Relaxed structures from a DFT study of a Si dangling bond (backed by three C) near the interface of nitrided SiO2 on the polar faces of 4H-SiC

They can include metastable forms and reference structures, such as a clean host or a free molecule. Learned potentials proposed many of the starting structures, and made any amorphous part.

A reaction's end (C83FH4N13O62Si122), relaxed in r2SCAN:
285
Lattice="11.0972 0 0 -0.4268 11.089 0 -0.4669 -0.38 26.8402" pbc="T T T"
C 7.984 0.698 0.542
C 2.025 2.056 0.712
C 3.284 7.287 0.694
C 0.207 7.944 0.685
C 10.127 2.936 0.795
C 6.338 6.513 0.756
N 5.002 1.375 0.923
C 1.213 5.055 0.863
N 8.372 8.783 0.887
N 5.403 9.564 0.866
N 2.446 10.247 0.941
N 10.541 10.968 0.896
N 7.092 3.605 0.969
N 4.19 4.282 0.973
N 9.247 5.821 1.006
Si 9.726 1.132 1.306
Si 6.679 1.899 1.347
Si 5.025 7.851 1.28
Si 1.991 8.548 1.332
Si 10.043 9.285 1.293
Si 7.101 10.005 1.252
Si 1.574 0.322 1.358
Si 3.755 2.585 1.361
Si 0.762 3.329 1.423
Si 8.774 4.132 1.428
Si 5.839 4.774 1.434
Si 2.942 5.513 1.424
Si 8.046 7.073 1.404
Si 4.136 10.755 1.36
Si -0.161 6.247 1.464
C 1.574 0.375 3.249
C 9.68 1.131 3.212
C 6.706 1.854 3.241
C 4.99 7.77 3.198
C 1.988 8.495 3.229
C 10.122 9.236 3.209
C 7.125 10.026 3.184
C 4.138 10.731 3.248
C 3.709 2.588 3.258
C 0.742 3.331 3.291
C 8.828 4.085 3.297
C 5.852 4.825 3.301
C 2.879 5.561 3.293
C -0.123 6.285 3.316
C 7.977 7.054 3.279
Si 8.834 10.484 3.843
Si 6.273 0.138 3.876
Si 3.283 0.867 3.89
Si 0.296 1.602 3.883
Si 8.403 2.35 3.887
Si 5.423 3.086 3.897
Si 2.45 3.826 3.911
Si 10.543 4.558 3.92
Si 7.553 5.325 3.919
Si 4.579 6.06 3.903
Si 1.587 6.784 3.906
Si 9.687 7.536 3.904
Si 6.695 8.295 3.858
Si 3.706 9.003 3.862
Si 0.718 9.736 3.872
C 6.271 0.135 5.779
C 3.285 0.871 5.785
C 0.295 1.604 5.776
C 8.407 2.348 5.782
C 5.427 3.091 5.787
C 2.443 3.832 5.796
C 10.544 4.566 5.8
C 7.553 5.322 5.801
C 4.575 6.061 5.792
C 1.583 6.788 5.797
C 9.684 7.534 5.791
C 6.69 8.28 5.768
C 3.706 9.001 5.772
C 0.722 9.734 5.772
C 8.831 10.477 5.752
Si 1.576 0.368 6.396
Si 9.685 1.107 6.391
Si 6.702 1.857 6.412
Si 3.723 2.597 6.408
Si 0.731 3.332 6.406
Si 8.829 4.081 6.403
Si 5.847 4.821 6.417
Si 2.871 5.561 6.413
Si -0.133 6.301 6.408
Si 7.974 7.047 6.414
Si 4.989 7.782 6.414
Si 2.003 8.511 6.418
Si 10.112 9.256 6.408
Si 7.123 9.996 6.402
Si 4.136 10.727 6.409
C 1.578 0.363 8.279
C 9.684 1.103 8.272
C 6.7 1.861 8.304
C 3.727 2.601 8.289
C 0.731 3.335 8.288
C 8.822 4.087 8.277
C 5.841 4.82 8.308
C 2.872 5.561 8.294
C -0.139 6.307 8.287
C 7.975 7.043 8.309
C 4.986 7.777 8.308
C 2 8.51 8.32
C 10.113 9.259 8.304
C 7.121 9.993 8.299
C 4.133 10.726 8.309
Si -0.123 -0.106 8.933
Si 7.981 0.628 8.931
Si 4.991 1.365 8.937
Si 2.028 2.077 8.887
Si 10.088 2.837 8.866
Si 7.125 3.593 8.932
Si 4.138 4.325 8.946
Si 1.157 5.093 8.89
Si 9.261 5.803 8.93
Si 6.265 6.546 8.941
Si 0.286 8.021 8.949
Si 8.406 8.771 8.937
Si 5.414 9.495 8.944
Si 3.281 7.278 8.955
Si 2.424 10.234 8.953
C 10.08 2.836 10.717
C -0.116 -0.097 10.841
C 7.982 0.634 10.829
C 4.986 1.366 10.836
C 2.038 2.067 10.751
C 7.131 3.6 10.827
C 1.158 5.106 10.753
C 9.263 5.801 10.834
C 6.266 6.546 10.839
C 8.407 8.779 10.832
C 5.407 9.485 10.847
C 4.139 4.327 10.857
C 3.271 7.271 10.866
C 0.272 8.017 10.862
C 2.416 10.229 10.868
Si 0.725 3.333 11.156
Si 9.702 1.144 11.44
Si 6.695 1.877 11.439
Si 8.858 4.063 11.44
Si 7.981 7.048 11.437
Si 1.583 0.394 11.506
Si 3.697 2.599 11.466
Si 5.857 4.822 11.478
Si 2.837 5.539 11.492
Si -0.13 6.275 11.489
Si 4.978 7.753 11.493
Si 1.976 8.495 11.491
Si 10.109 9.28 11.477
Si 7.113 10.001 11.454
Si 4.133 10.727 11.465
C 0.727 3.327 12.881
C 9.719 1.171 13.34
C 6.68 1.893 13.306
C 7.986 7.058 13.303
C 7.103 10.013 13.342
C 3.681 2.609 13.377
C 8.893 4.05 13.363
C 5.894 4.835 13.392
C 2.817 5.502 13.433
C -0.139 6.252 13.445
C 4.958 7.726 13.421
C 1.956 8.486 13.385
C 10.1 9.311 13.387
C 4.13 10.712 13.362
C 1.585 0.416 13.504
Si 6.254 0.173 13.942
Si 0.35 1.839 13.907
Si 8.401 2.359 13.939
Si 2.205 3.734 13.898
Si -0.382 4.382 13.907
Si 7.651 5.33 13.927
Si 3.672 8.983 13.923
Si 3.329 0.89 14.023
Si 5.416 3.131 13.993
Si 9.663 7.582 13.961
Si 6.691 8.268 13.974
Si 8.796 10.555 13.951
Si 4.545 5.964 14.06
Si 1.554 6.726 14.085
Si 0.699 9.746 14.076
C 0.729 3.299 15.203
O 7.934 5.449 15.543
H 6.698 8.265 15.456
O 3.645 0.965 15.649
O 8.397 2.186 15.581
O 3.453 8.926 15.569
O 8.552 10.732 15.589
N 6.308 0.441 15.669
O 4.553 5.697 15.704
N 9.48 7.77 15.674
N 5.369 3.117 15.752
N 0.699 9.428 15.827
N 1.61 6.786 15.866
Si 7.92 0.747 16.21
Si 5.067 1.476 16.308
H 0.713 3.272 16.292
Si 2.066 8.422 16.309
Si 8.978 6.306 16.434
Si 5.014 4.508 16.739
O 10.352 5.429 16.691
Si 10.432 8.774 16.713
H 4.409 9.39 16.738
Si 0.592 6.246 17.188
F 4.839 9.779 17.493
O 6.133 5.175 17.717
O 0.005 7.678 17.723
O 7.887 0.824 17.79
O 3.915 3.954 17.839
O 8.253 6.742 17.777
O 2.539 8.418 17.828
O 4.943 1.559 17.924
O 9.718 9.68 17.852
O 1.151 5.655 18.611
Si 6.902 6.325 18.55
O 6.025 7.666 18.73
O 0.38 0.597 18.761
Si 4.028 2.62 18.771
O 2.56 1.995 19.001
Si 10.05 10.487 19.213
Si 7.664 0.421 19.334
Si 2.505 8.844 19.378
O 2.156 10.421 19.434
O 6.132 10.351 19.537
Si 1.777 0.727 19.577
O 9.104 -0.091 19.823
Si 5.573 8.83 19.766
O 7.461 5.744 19.942
Si 0.695 6.377 20.037
O 3.979 8.72 20
O 7.435 1.803 20.139
O 10.155 6.227 20.137
O 1.452 7.83 20.102
O 4.665 2.864 20.228
O -0.353 9.797 20.546
Si 8.826 5.528 20.785
O 8.978 3.909 20.959
O 1.399 0.869 21.162
O 6.218 8.375 21.186
Si 7.943 2.726 21.38
O 1.207 5.641 21.393
Si 5.151 2.644 21.752
Si 0.214 10.665 21.821
O 6.572 3.401 21.949
O 5.448 1.094 22.148
O 7.613 10.386 22.149
O 8.566 6.205 22.219
O 8.652 1.808 22.514
Si 6.599 9.187 22.512
O 10.531 0.014 22.778
O 3.994 3.134 22.756
O 1.278 9.906 22.784
Si 8.973 0.295 22.998
Si 1.297 5.778 22.998
O 5.304 9.823 23.233
O 2.344 6.924 23.445
Si 5.282 0.25 23.519
Si 7.722 6.629 23.509
O 7.313 8.178 23.515
O 1.834 4.373 23.56
O 6.399 5.706 23.668
O -0.101 6.12 23.726
O 3.719 0.241 23.854
Si 3.19 3.663 24.044
Si 2.045 10.363 24.144
O 8.615 -0.011 24.567
O 4.59 7.318 24.696
O 6.138 0.87 24.771
O 4.201 4.681 24.793
Si 5.298 5.863 24.83
O 8.636 6.525 24.818
Si 2.993 7.529 24.787
O 2.586 9.067 24.922
O 1.511 0.129 25.116
O 2.654 2.532 25.071
Si 10.127 6.044 25.091
O -0.052 2.152 25.204
O 8.273 2.356 25.342
Si 7.6 0.856 25.503
O 9.984 4.461 25.458
Si 1.427 1.649 25.675
Si 9.735 2.903 25.815
O 2.522 6.709 26.117
O -0.285 7.138 26.116
O 6.135 5.865 26.208
H 0.79 4.681 26.613

A reaction's end (C83FH4N13O62Si122), relaxed in r2SCAN:
285
Lattice="11.0972 0 0 -0.4268 11.089 0 -0.4669 -0.38 26.8402" pbc="T T T"
C 7.984 0.699 0.54
C 2.025 2.056 0.712
C 3.284 7.287 0.692
C 0.206 7.945 0.683
C 10.128 2.936 0.794
C 6.338 6.514 0.753
N 5.002 1.375 0.921
C 1.213 5.055 0.863
N 8.372 8.784 0.885
N 5.403 9.564 0.864
N 2.447 10.247 0.94
N 10.541 10.968 0.895
N 7.092 3.606 0.968
N 4.19 4.282 0.971
N 9.248 5.821 1.004
Si 9.726 1.133 1.305
Si 6.678 1.9 1.347
Si 5.024 7.851 1.278
Si 1.991 8.548 1.33
Si 10.043 9.286 1.292
Si 7.101 10.005 1.251
Si 1.574 0.322 1.358
Si 3.755 2.586 1.36
Si 0.762 3.329 1.423
Si 8.774 4.133 1.428
Si 5.839 4.774 1.433
Si 2.942 5.513 1.424
Si 8.046 7.074 1.401
Si 4.136 10.755 1.359
Si -0.161 6.247 1.463
C 1.574 0.376 3.248
C 9.68 1.131 3.211
C 6.707 1.854 3.239
C 4.99 7.771 3.196
C 1.989 8.495 3.228
C 10.122 9.236 3.207
C 7.125 10.027 3.182
C 4.138 10.731 3.247
C 3.709 2.589 3.257
C 0.742 3.331 3.29
C 8.828 4.085 3.296
C 5.852 4.826 3.299
C 2.879 5.561 3.292
C -0.123 6.285 3.315
C 7.977 7.055 3.276
Si 8.834 10.484 3.842
Si 6.273 0.138 3.875
Si 3.283 0.867 3.889
Si 0.296 1.602 3.882
Si 8.403 2.35 3.886
Si 5.423 3.087 3.896
Si 2.45 3.826 3.91
Si 10.544 4.559 3.919
Si 7.553 5.326 3.918
Si 4.58 6.061 3.902
Si 1.588 6.784 3.905
Si 9.687 7.536 3.902
Si 6.696 8.295 3.856
Si 3.707 9.004 3.861
Si 0.718 9.736 3.871
C 6.271 0.136 5.778
C 3.285 0.871 5.784
C 0.296 1.605 5.775
C 8.408 2.349 5.781
C 5.428 3.091 5.785
C 2.443 3.832 5.794
C 10.544 4.567 5.799
C 7.553 5.322 5.8
C 4.576 6.061 5.79
C 1.583 6.789 5.796
C 9.684 7.535 5.79
C 6.69 8.28 5.766
C 3.706 9.002 5.77
C 0.722 9.734 5.77
C 8.832 10.478 5.751
Si 1.577 0.368 6.395
Si 9.685 1.108 6.39
Si 6.702 1.857 6.412
Si 3.723 2.598 6.407
Si 0.731 3.333 6.405
Si 8.829 4.082 6.403
Si 5.847 4.822 6.416
Si 2.871 5.561 6.411
Si -0.133 6.302 6.407
Si 7.974 7.048 6.413
Si 4.99 7.782 6.412
Si 2.003 8.511 6.417
Si 10.113 9.256 6.406
Si 7.124 9.997 6.401
Si 4.136 10.727 6.407
C 1.579 0.364 8.277
C 9.685 1.103 8.271
C 6.701 1.861 8.303
C 3.727 2.602 8.288
C 0.731 3.335 8.287
C 8.822 4.088 8.277
C 5.842 4.82 8.306
C 2.872 5.561 8.291
C -0.139 6.307 8.285
C 7.976 7.044 8.307
C 4.987 7.777 8.306
C 2 8.511 8.317
C 10.113 9.26 8.302
C 7.122 9.994 8.297
C 4.134 10.726 8.306
Si -0.122 -0.106 8.932
Si 7.981 0.628 8.931
Si 4.992 1.366 8.937
Si 2.029 2.078 8.886
Si 10.088 2.837 8.866
Si 7.126 3.592 8.932
Si 4.138 4.326 8.945
Si 1.158 5.094 8.888
Si 9.261 5.804 8.93
Si 6.267 6.546 8.939
Si 0.286 8.021 8.947
Si 8.407 8.772 8.936
Si 5.414 9.496 8.942
Si 3.282 7.279 8.951
Si 2.424 10.235 8.951
C 2.038 2.068 10.749
C 10.08 2.836 10.716
C -0.115 -0.096 10.841
C 7.982 0.634 10.832
C 4.987 1.366 10.834
C 7.132 3.599 10.828
C 1.158 5.106 10.751
C 9.263 5.802 10.835
C 6.268 6.546 10.836
C 8.408 8.78 10.833
C 5.407 9.486 10.844
C 4.14 4.329 10.855
C 3.271 7.271 10.86
C 0.272 8.018 10.857
C 2.417 10.23 10.865
Si 0.726 3.334 11.155
Si 9.703 1.145 11.44
Si 6.694 1.875 11.442
Si 8.858 4.064 11.44
Si 7.982 7.048 11.437
Si 1.584 0.395 11.506
Si 3.698 2.6 11.464
Si 5.858 4.823 11.477
Si 2.837 5.541 11.49
Si -0.128 6.276 11.489
Si 4.977 7.753 11.484
Si 1.975 8.496 11.487
Si 10.112 9.281 11.478
Si 7.114 10.001 11.453
Si 4.133 10.728 11.465
C 0.727 3.328 12.88
C 9.718 1.171 13.339
C 6.679 1.888 13.311
C 7.983 7.065 13.31
C 7.102 10.004 13.349
C 3.683 2.612 13.375
C 8.893 4.051 13.361
C 5.897 4.836 13.392
C 2.817 5.505 13.428
C -0.138 6.253 13.442
C 4.963 7.727 13.41
C 1.956 8.485 13.371
C 10.106 9.313 13.389
C 4.129 10.713 13.36
C 1.587 0.417 13.502
Si 6.249 0.167 13.95
Si 0.352 1.839 13.907
Si 8.401 2.359 13.938
Si 2.207 3.737 13.895
Si -0.381 4.383 13.907
Si 7.653 5.331 13.931
Si 6.681 8.267 13.936
Si 3.671 8.982 13.929
Si 3.33 0.891 14.019
Si 5.417 3.134 13.991
Si 9.67 7.585 13.963
Si 8.8 10.553 13.952
Si 4.544 5.966 14.056
Si 1.556 6.731 14.086
Si 0.71 9.744 14.08
C 0.73 3.301 15.202
O 7.948 5.448 15.545
F 6.642 8.252 15.539
O 3.462 8.917 15.549
O 3.644 0.979 15.644
O 8.393 2.19 15.581
O 8.554 10.739 15.588
N 6.304 0.433 15.684
O 4.54 5.692 15.697
N 9.506 7.769 15.674
N 5.374 3.122 15.752
N 0.724 9.426 15.83
N 1.616 6.788 15.865
Si 7.922 0.75 16.207
Si 5.066 1.485 16.299
H 0.715 3.276 16.291
Si 2.113 8.425 16.304
Si 8.985 6.315 16.436
Si 5.011 4.515 16.735
O 10.356 5.434 16.7
Si -0.638 8.773 16.711
Si 0.601 6.252 17.187
H 4.609 9.734 17.253
O 6.122 5.194 17.713
O 0.014 7.679 17.735
O 7.895 0.832 17.789
O 3.917 3.951 17.837
O 8.251 6.756 17.774
O 2.56 8.389 17.835
O 9.737 9.686 17.841
H 4.527 10.235 17.789
O 4.939 1.555 17.919
Si 6.893 6.352 18.534
O 1.155 5.654 18.613
O 6.005 7.693 18.718
O 0.349 0.619 18.785
Si 4.02 2.616 18.765
O 2.552 1.988 18.985
Si 10.042 10.48 19.213
Si 7.657 0.408 19.322
Si 2.493 8.836 19.372
O 2.133 10.414 19.398
O 6.1 10.343 19.475
Si 1.765 0.727 19.57
O 9.076 -0.144 19.82
Si 5.569 8.826 19.79
O 7.443 5.784 19.938
Si 0.688 6.375 20.033
O 3.973 8.747 20.003
O 7.428 1.779 20.143
O 10.147 6.228 20.131
O 1.449 7.828 20.112
O 4.653 2.847 20.225
O -0.354 9.799 20.547
Si 8.81 5.537 20.77
O 8.95 3.914 20.924
O 1.419 0.86 21.163
O 6.224 8.389 21.199
Si 7.933 2.726 21.369
O 1.196 5.638 21.392
Si 5.14 2.633 21.749
Si 0.217 10.665 21.821
O 6.56 3.394 21.938
O 5.44 1.084 22.148
O 8.563 6.196 22.216
O 7.604 10.402 22.154
O 8.655 1.822 22.507
Si 6.605 9.195 22.53
O 10.53 0.026 22.768
O 3.985 3.126 22.753
O 1.272 9.902 22.789
Si 8.974 0.311 22.996
Si 1.292 5.777 22.995
O 5.306 9.82 23.252
O 2.342 6.922 23.441
Si 5.278 0.249 23.526
Si 7.724 6.625 23.506
O 7.329 8.18 23.517
O 1.83 4.372 23.557
O 6.395 5.711 23.662
O -0.103 6.123 23.725
O 3.716 0.236 23.859
Si 3.185 3.661 24.041
Si 2.04 10.359 24.149
O 8.617 0.001 24.565
O 4.586 7.318 24.692
O 6.137 0.877 24.771
O 4.2 4.679 24.784
Si 5.295 5.863 24.826
O 8.633 6.515 24.818
Si 2.989 7.525 24.785
O 2.58 9.062 24.924
O 1.507 0.127 25.119
O 2.65 2.53 25.069
Si 10.128 6.043 25.091
O -0.054 2.15 25.203
O 8.271 2.363 25.342
Si 7.599 0.862 25.504
O 9.991 4.461 25.458
Si 1.424 1.648 25.676
Si 9.736 2.904 25.816
O 2.522 6.704 26.115
O -0.287 7.141 26.114
O 6.131 5.864 26.204
H 0.791 4.681 26.613

A reaction's end (C83FH4N13O62Si122), relaxed in r2SCAN:
285
Lattice="11.0972 0 0 -0.4268 11.089 0 -0.4669 -0.38 26.8402" pbc="T T T"
C 7.986 0.702 0.543
C 2.029 2.057 0.71
C 3.288 7.288 0.692
C 0.211 7.946 0.682
C 10.132 2.936 0.794
C 6.341 6.514 0.753
N 5.005 1.376 0.92
C 1.218 5.056 0.862
N 8.375 8.785 0.882
N 5.406 9.565 0.862
N 2.45 10.248 0.937
N 10.544 10.969 0.893
N 7.096 3.606 0.966
N 4.194 4.283 0.969
N 9.252 5.822 1.001
Si 9.73 1.133 1.306
Si 6.681 1.902 1.349
Si 5.028 7.852 1.279
Si 1.995 8.55 1.329
Si 10.047 9.287 1.29
Si 7.104 10.006 1.251
Si 1.577 0.322 1.358
Si 3.758 2.587 1.359
Si 0.766 3.33 1.423
Si 8.778 4.134 1.426
Si 5.843 4.775 1.432
Si 2.946 5.514 1.424
Si 8.05 7.074 1.399
Si 4.139 10.757 1.358
Si -0.157 6.248 1.462
C 1.577 0.377 3.246
C 9.683 1.133 3.21
C 6.709 1.856 3.239
C 4.993 7.772 3.195
C 1.992 8.496 3.225
C 10.125 9.238 3.205
C 7.128 10.028 3.181
C 4.141 10.733 3.245
C 3.712 2.591 3.255
C 0.746 3.333 3.289
C 8.831 4.087 3.293
C 5.855 4.827 3.298
C 2.882 5.563 3.291
C -0.12 6.287 3.313
C 7.98 7.056 3.274
Si 8.837 10.486 3.841
Si 6.275 0.14 3.874
Si 3.286 0.869 3.888
Si 0.299 1.604 3.881
Si 8.406 2.352 3.885
Si 5.425 3.089 3.895
Si 2.453 3.828 3.91
Si 10.547 4.56 3.918
Si 7.556 5.327 3.917
Si 4.583 6.062 3.901
Si 1.591 6.786 3.904
Si 9.689 7.538 3.901
Si 6.699 8.297 3.856
Si 3.709 9.006 3.86
Si 0.721 9.738 3.869
C 8.834 10.48 5.748
C 6.273 0.138 5.776
C 3.287 0.873 5.782
C 0.298 1.607 5.773
C 8.41 2.351 5.778
C 5.429 3.093 5.784
C 2.445 3.834 5.793
C 10.547 4.569 5.797
C 7.555 5.324 5.797
C 4.578 6.064 5.788
C 1.586 6.791 5.793
C 9.686 7.537 5.787
C 6.693 8.283 5.764
C 3.709 9.004 5.768
C 0.725 9.736 5.768
Si 1.578 0.371 6.393
Si 9.687 1.11 6.388
Si 6.704 1.86 6.41
Si 3.725 2.601 6.407
Si 0.733 3.335 6.404
Si 8.831 4.084 6.401
Si 5.849 4.824 6.415
Si 2.873 5.564 6.41
Si -0.13 6.304 6.405
Si 7.976 7.05 6.412
Si 4.992 7.785 6.411
Si 2.005 8.514 6.416
Si 10.115 9.259 6.405
Si 7.126 9.999 6.4
Si 4.138 10.73 6.406
C 1.58 0.367 8.274
C 9.686 1.106 8.269
C 6.702 1.865 8.301
C 3.728 2.606 8.286
C 0.732 3.339 8.285
C 8.824 4.09 8.273
C 5.844 4.824 8.304
C 2.874 5.564 8.29
C -0.136 6.31 8.282
C 7.978 7.047 8.306
C 4.988 7.78 8.304
C 2.001 8.514 8.315
C 10.115 9.263 8.299
C 7.123 9.997 8.295
C 4.135 10.73 8.304
Si -0.121 -0.103 8.931
Si 7.982 0.632 8.929
Si 4.993 1.369 8.934
Si 2.03 2.082 8.884
Si 10.089 2.84 8.864
Si 7.127 3.597 8.93
Si 4.14 4.33 8.944
Si 1.16 5.097 8.888
Si 9.265 5.806 8.926
Si 6.267 6.55 8.938
Si 0.286 8.024 8.945
Si 8.408 8.775 8.934
Si 5.416 9.498 8.941
Si 2.425 10.238 8.949
Si 3.283 7.282 8.951
C 2.038 2.072 10.747
C 10.081 2.839 10.716
C -0.116 -0.093 10.838
C 7.982 0.638 10.827
C 4.988 1.372 10.83
C 7.133 3.605 10.824
C 1.16 5.11 10.751
C 9.268 5.802 10.828
C 6.269 6.55 10.834
C 8.408 8.783 10.828
C 5.407 9.49 10.842
C 4.141 4.333 10.854
C 3.272 7.275 10.86
C 0.271 8.021 10.854
C 2.416 10.234 10.861
Si 0.726 3.338 11.154
Si 9.702 1.147 11.439
Si 6.696 1.882 11.437
Si 8.86 4.067 11.439
Si 7.987 7.049 11.428
Si 1.583 0.398 11.501
Si 3.699 2.604 11.461
Si 5.859 4.829 11.476
Si 2.84 5.546 11.491
Si -0.127 6.28 11.487
Si 4.979 7.758 11.49
Si 1.974 8.5 11.483
Si 10.11 9.284 11.475
Si 7.113 10.004 11.453
Si 4.132 10.732 11.46
C 0.728 3.333 12.879
C 9.717 1.175 13.341
C 6.68 1.898 13.303
C 7.997 7.057 13.288
C 7.1 10.015 13.341
C 3.681 2.617 13.37
C 8.895 4.054 13.363
C 5.896 4.842 13.393
C 2.819 5.51 13.435
C -0.135 6.258 13.445
C 4.959 7.732 13.414
C 1.953 8.491 13.366
C 10.101 9.317 13.388
C 4.127 10.721 13.35
C 1.583 0.422 13.495
Si 6.245 0.176 13.939
Si 0.35 1.843 13.904
Si 8.4 2.362 13.94
Si 2.207 3.741 13.894
Si -0.381 4.388 13.905
Si 7.655 5.336 13.924
Si 3.669 8.992 13.925
Si 3.325 0.894 14.01
Si 5.415 3.137 13.987
Si 9.667 7.587 13.958
Si 6.699 8.261 13.956
Si 8.791 10.558 13.952
Si 4.547 5.976 14.059
Si 1.559 6.741 14.086
Si 0.705 9.75 14.073
C 0.729 3.306 15.201
H 6.765 8.198 15.421
O 7.936 5.461 15.544
O 3.437 8.953 15.538
O 3.622 0.984 15.637
O 8.392 2.19 15.585
O 8.534 10.736 15.589
N 6.289 0.473 15.661
O 4.557 5.712 15.709
N 9.49 7.779 15.675
N 5.354 3.127 15.751
N 0.709 9.44 15.827
N 1.617 6.807 15.87
Si 7.901 0.751 16.205
Si 5.044 1.483 16.291
H 0.714 3.281 16.29
Si 2.106 8.454 16.304
Si 8.974 6.325 16.436
Si 4.999 4.51 16.734
O 10.343 5.451 16.716
Si 10.452 8.785 16.706
F 5.623 9.343 16.996
Si 0.598 6.267 17.183
H 5.714 8.501 17.398
O 6.116 5.173 17.729
O 0.018 7.696 17.732
O 7.863 0.818 17.79
O 3.91 3.947 17.842
O 8.212 6.773 17.767
O 2.585 8.448 17.83
O 9.729 9.689 17.843
O 4.907 1.533 17.912
O 1.159 5.665 18.606
Si 6.901 6.298 18.566
O 0.332 0.624 18.797
Si 4.009 2.605 18.764
O 5.984 7.636 18.793
O 2.531 2.002 19.001
Si 10.029 10.479 19.218
Si 7.635 0.391 19.322
Si 2.482 8.858 19.374
O 2.124 10.432 19.43
O 6.077 10.326 19.51
Si 1.745 0.742 19.586
O 9.053 -0.167 19.818
Si 5.552 8.821 19.852
O 7.467 5.737 19.953
Si 0.696 6.377 20.03
O 3.958 8.745 20.017
O 7.427 1.767 20.145
O 10.154 6.213 20.135
O 1.441 7.838 20.1
O 4.657 2.828 20.221
O -0.365 9.801 20.554
Si 8.836 5.511 20.793
O 8.971 3.889 20.951
O 1.392 0.874 21.177
O 6.203 8.365 21.249
Si 7.935 2.706 21.374
O 1.21 5.645 21.387
Si 5.144 2.621 21.746
Si 0.209 10.664 21.829
O 6.564 3.385 21.933
O 5.45 1.075 22.153
O 8.571 6.19 22.225
O 7.611 10.374 22.165
O 8.648 1.799 22.513
Si 6.608 9.183 22.571
O 3.99 3.116 22.749
O 10.527 0.007 22.79
O 1.277 9.902 22.785
Si 8.971 0.292 23.009
Si 1.3 5.776 22.992
O 5.317 9.823 23.289
O 2.347 6.922 23.439
Si 5.282 0.255 23.54
O 1.836 4.369 23.547
Si 7.732 6.609 23.521
O 7.337 8.164 23.547
O 6.402 5.696 23.664
O -0.097 6.119 23.722
O 3.717 0.238 23.857
Si 3.188 3.655 24.035
Si 2.044 10.357 24.147
O 8.603 -0.012 24.575
O 4.593 7.311 24.679
O 6.133 0.894 24.782
O 4.202 4.673 24.779
Si 5.298 5.855 24.825
O 8.642 6.495 24.828
Si 2.998 7.523 24.783
O 2.59 9.062 24.919
O 1.511 0.121 25.12
O 2.65 2.526 25.063
Si 10.142 6.035 25.093
O -0.052 2.138 25.201
O 8.279 2.36 25.34
Si 7.598 0.866 25.513
O 10.01 4.453 25.457
Si 1.427 1.643 25.676
Si 9.743 2.899 25.816
O 2.533 6.704 26.113
O -0.277 7.139 26.111
O 6.131 5.863 26.203
H 0.798 4.68 26.612
